When K3Zn2F7 (space group I4/mmm, tetragonal) (at 300 K) is calculated with r2SCAN, the median free path ℓ of the phonons that carry heat is 6.3 nm, the median phonon group velocity (heat-carrying modes) is 2.5 km s⁻¹ and the median relaxation time of heat-carrying phonons is 2.4 ps.

When Mg2CdZn2Te5 (space group I-4m2) is calculated with r2SCAN+rVV10, the average on-site harmonic force constant for magnesium is 84 N/m, the average on-site harmonic force constant for cadmium is 83 N/m, the average on-site harmonic force constant for zinc is 77 N/m and the average on-site harmonic force constant for tellurium is 107 N/m.

When Zn2SiO4 (space group I-42m) (at 600 K) is calculated with r2SCAN, the median free path ℓ of the phonons that carry heat is 51 nm, the median phonon group velocity (heat-carrying modes) is 3.2 km s⁻¹ and the median relaxation time of heat-carrying phonons is 15 ps.

When electrons in the conduction band of chalcopyrite silver indium disulfide is calculated with r2SCAN with spin–orbit coupling (remark: The undoped crystal's own electrons and holes change the coefficient by 10 μV/K or more up to 10¹⁸ per cm³ at 900 K, and the second set's often at heavier doping and lower temperature too. Those values hang on the gap, and on giving electrons and holes the same relaxation time. r2SCAN usually makes a gap too narrow. HSE06 gives these bands a gap of 1.48 eV), the Seebeck coefficient α for a doping density of 1e+18/cm³ at 900 K is -380 uV/K, the Seebeck coefficient α for a doping density of 1e+19/cm³ at 900 K is -209 uV/K and the Seebeck coefficient α for a doping density of 1e+20/cm³ at 900 K is -78 uV/K.

We ran r2SCAN+U on Co(SO4)F (space group P-1) and found that its average Co vibrational frequency ωav is 247 cm-1, its average S vibrational frequency ωav is 664 cm-1, its average O vibrational frequency ωav is 514 cm-1 and its average F vibrational frequency ωav is 298 cm-1.

When K2Pb(OH)6 (space group R-3) (at 300 K) is calculated with r2SCAN, the lattice contribution to the thermal conductivity along a within one grain of size 100 nm is 1.6 W m⁻¹ K⁻¹, the b-axis κph within one 100 nm crystallite is 1.6 W m⁻¹ K⁻¹ and the single-grain lattice thermal conductivity κl (c axis, 100 nm grain) is 2.0 W m⁻¹ K⁻¹.

When Ag2TeO5 (space group Cc, monoclinic) is calculated with r2SCAN, the F_vib(50 K) is 61 meV atom⁻¹, the F_vib(100 K) is 58 meV atom⁻¹, the F_vib(200 K) is 46 meV atom⁻¹, the F_vib(298 K) is 26 meV atom⁻¹, the F_vib(600 K) is -73 meV atom⁻¹ and the F_vib(1000 K) is -260 meV atom⁻¹.

We ran PBEsol on GdGa (space group Cmcm, orthorhombic) and found that its current-weighted electron mean free path at 300 K is 2.9 nm and its net majority-spin polarisation of the electric current is 23 %.